Compound, Case, Method, Remark, BDE at 0 K [eV]
gas-phase dissociation Ga(NEt2)2 → Ga(NEt2) + NEt2, -, ωB97M-V//ωB97X-D3(BJ), not checked against measurements, 0.95
gas-phase dissociation InCl2(NEt2) → InCl2 + NEt2, -, r²SCAN-D4//ωB97X-D3(BJ), not checked against measurements, 2.09
gas-phase dissociation SeCl(OEt) → Se(OEt) + Cl, -, PBE0-D3(BJ)//ωB97X-D3(BJ), not checked against measurements, 2.69
the gas-phase dissociation SbFCl2 → SbCl2 + F, -, r²SCAN-D4//ωB97X-D3(BJ), not checked against measurements, 4.63
the gas-phase dissociation FeF2(CO)3 → FeF2(CO)2 + CO, -, PBE0-D3(BJ)//ωB97X-D3(BJ), not checked against measurements, 0.23
the gas-phase dissociation BH(NMe2)2 → BH(NMe2) + NMe2, -, CCSD(T)//ωB97X-D3(BJ), not checked against measurements, 4.82
the gas-phase dissociation AuMe(CO) → Au(CO) + CH3, -, PBE0-D3(BJ)//ωB97X-D3(BJ), not checked against measurements, 3.40
reaction SiCl3(NH2)(g) → SiCl2(NH2)(g) + Cl(g), -, r²SCAN-D4//ωB97X-D3(BJ), not checked against measurements, 4.61
reaction PbCl2(g) → PbCl(g) + Cl(g), -, ωB97M-V//ωB97X-D3(BJ), not checked against measurements, 3.36
gas-phase dissociation MeOCH2CH2OMe → CH3OCH2CH2 + OCH3, "parent molecule: 1,2-dimethoxyethane", CCSD(T)//ωB97X-D3(BJ), not checked against measurements, 3.61
gas-phase dissociation Hf(tBu)(OMe)3 → Hf(tBu)(OMe)2 + OCH3, -, r²SCAN-D4//ωB97X-D3(BJ), not checked against measurements, 5.11
reaction BH(CO)(g) → B(CO)(g) + H(g), -, PBE0-D3(BJ)//ωB97X-D3(BJ), not checked against measurements, 4.32
reaction ScOBr(g) → ScBr(g) + O(g), -, ωB97M-V//ωB97X-D3(BJ), not checked against measurements; a ground state's spin is unsure, 7.05
gas-phase dissociation GaCl2(OSiMe3) → GaCl2 + OSiMe3, -, r²SCAN-D4//ωB97X-D3(BJ), not checked against measurements, 4.21
gas-phase dissociation Ga(C5Me5)Me → GaMe + C5Me5, -, ωB97M-V//ωB97X-D3(BJ), not checked against measurements, 1.02
gas-phase dissociation ZnCl2(thf) → ZnCl2 + THF, thf: tetrahydrofuran, ωB97M-V//ωB97X-D3(BJ), not checked against measurements, 0.79